DFT results

CuAu-ordered GaAlN₂, neutral nitrogen vacancy (VN), 32-atom cell
functional: DFT-PBEsol
average outward movement of the atoms coordinating the defect site: -0.046 Å
maximum host-atom displacement: 0.103 Å

Ta₅NbC₃N₃ (space group Imm2, #44), neutral antisite carbon on the nitrogen sublattice (CN) (next to 5 Ta), 36-atom cell
functional: DFT-PBEsol
average outward movement of the atoms coordinating the defect site: 0.002 Å
maximum host-atom displacement: 0.063 Å

SnSiGe₂ (space group P1, #1), neutral antisite germanium on the silicon sublattice (GeSi) (site 1 of 3), 24-atom cell
functional: DFT (LDA)
average outward movement of the atoms coordinating the defect site: 0.037 Å
maximum host-atom displacement: 0.043 Å

GeSb₂Te₄ (space group R3̄m, #166), neutral germanium vacancy (VGe), 28-atom cell
functional: DFT-PBEsol
average outward movement of the atoms coordinating the defect site: -0.080 Å
maximum host-atom displacement: 0.380 Å

TiVO4 (space group Cmmm), neutral Ti vacancy, 24-atom cell
functional: DFT-PBEsol
average outward movement of the atoms coordinating the defect site: 0.174 Å
maximum host-atom displacement: 0.232 Å

TaMoS4 (space group P-6m2), neutral Mo vacancy, 24-atom cell
functional: PBE+D3(BJ)
average outward movement of the atoms coordinating the defect site: 0.040 Å
maximum host-atom displacement: 0.058 Å

Ga₅PAs₂Sb₂ (space group Cm, #8), neutral antisite arsenic on the gallium sublattice (AsGa) (site 3 of 5), 30-atom cell
functional: DFT-PBEsol
average outward movement of the atoms coordinating the defect site: 0.109 Å
maximum host-atom displacement: 0.283 Å

In₂GaSb₃ (space group P3m1, #156), neutral antimony vacancy (VSb) (next to 3 Ga and 1 In), 24-atom cell
functional: DFT-r2SCAN
average outward movement of the atoms coordinating the defect site: -0.124 Å
maximum host-atom displacement: 0.940 Å

HfZrCN (space group R3m, #160), neutral hafnium vacancy (VHf), 28-atom cell
functional: DFT-PBEsol
average outward movement of the atoms coordinating the defect site: 0.129 Å
maximum host-atom displacement: 0.148 Å

KNaSb₂O₆ (space group R3, #146), neutral antimony vacancy (VSb) (site 1 of 2), 30-atom cell
functional: DFT-PBE
average outward movement of the atoms coordinating the defect site: 0.232 Å
maximum host-atom displacement: 0.674 Å

CdZnS2 (space group R3m), neutral Cd vacancy (site 2 of 2), 32-atom cell
functional: DFT-PBEsol
average outward movement of the atoms coordinating the defect site: -0.214 Å
maximum host-atom displacement: 0.228 Å

NbW₂ (space group I4/mmm, #139), neutral niobium vacancy (VNb), under -1.6% of biaxial strain in the (001) plane, 27-atom cell
functional: DFT-PBE
average outward movement of the atoms coordinating the defect site: -0.029 Å
maximum host-atom displacement: 0.034 Å

Sr₂MgWO₆ (space group I4/m, #87), neutral magnesium vacancy (VMg), 40-atom cell
functional: DFT-r2SCAN
average outward movement of the atoms coordinating the defect site: 0.063 Å
maximum host-atom displacement: 0.123 Å

TaWS₂Se₂ (space group P3m1, #156), neutral antisite tungsten on the tantalum sublattice (WTa), 24-atom cell
functional: rev-vdW-DF2
average outward movement of the atoms coordinating the defect site: -0.029 Å
maximum host-atom displacement: 0.050 Å

In₃P₂Sb (space group P2, #3), neutral phosphorus vacancy (VP) (site 2 of 3), 24-atom cell
functional: DFT-PBEsol
average outward movement of the atoms coordinating the defect site: -0.229 Å
maximum host-atom displacement: 0.506 Å

TiNbCo₄ (space group F4̄3m, #216), neutral antisite cobalt on the niobium sublattice (CoNb), 24-atom cell
functional: DFT-PBEsol
average outward movement of the atoms coordinating the defect site: -0.053 Å
maximum host-atom displacement: 0.227 Å